First-principles data

| compound | symmetry | functional | remark | highest phonon wavenumber at q = 0 (without LO–TO splitting) [cm⁻¹] |
|---|---|---|---|---|
| Be2NaRb3F8 | P-3m1, #164 | r2SCAN meta-GGA | without LO-TO splitting | 919 |